Computed values

Formula  Case  Theory  Remark  Result
amorphous SiO2 surface at a coverage of 4.1 OH per nm²  N atom (in C2H8NSi; bonded to 2 C and Si; accepting an H bond from O) of the adsorbed product of the step O-SiH(NMe2)2* → O-SiH2(NMe2)* + MeN=CH2 (earlier: SiH(NMe2)3 binds at O-H and loses NMe2 as HNMe2), adsorbate coverage of 0.69 per nm²  r2SCAN ΔSCF on r2SCAN+rVV10 geometries  its lab check passed, but had no case like this; one small patch, and a learned potential made the glass; the surface is metastable, as it has a lower form; the product may have lower forms  N 1s binding energy (referenced to the vacuum level of the adsorbate-free surface, calibrated to one measured line) 404.83 eV
β-Si3N4(0001) surface with 6.0 NH2 and 6.0 NH groups per nm²  N atom (in C8H24N4Ta; bonded to 2 C and Ta; accepting an H bond from N; one of 4 alike) of the adsorbed product of the step N-H* + Ta(NMe2)5 → N-Ta(NMe2)4* + HNMe2, adsorbate coverage of 0.67 per nm²  r2SCAN ΔSCF on r2SCAN+rVV10 geometries  its lab check passed, but had no case like this; the product may have lower forms  N 1s binding energy (referenced to the vacuum level of the adsorbate-free surface, calibrated to one measured line) 401.63 eV; N 1s binding energy shift relative to the substrate peak 1.21 eV; initial-state term of ΔEB(N 1s) relative to the substrate line 1.12 eV; final-state contribution to the N 1s core-level shift relative to the substrate peak 0.09 eV
nitrided GeO2 film on the Ge(001) substrate  N atom (bonded to 3 Ge at 1.84 to 1.89 Å; 0.7 Å into the amorphous GeO2 from the interface) in a stack  r2SCAN ΔSCF on HSE06 geometries  atoms' shifts narrowly missed their lab check; one small model of the interface  E_VBM(Ge) − ECL(N 1s), calibrated to one experimental line 397.70 eV
Ru(0001), with a quarter layer of O in hcp hollows (2×2)  N atom (in C6H18N3Ti; bonded to 2 C and Ti; one of 2 alike) of the adsorbed product of the step Ti(NMe2)4 → Ti(NMe2)3* + NMe2*, coverage 0.99 per nm²  r2SCAN ΔSCF on r2SCAN+rVV10 geometries  its lab check passed, but had no case like this; the product may have lower forms; the hole is probably overscreened in this small cell  N 1s XPS peak position on a Fermi-referenced binding-energy scale calibrated with one measured line 397.71 eV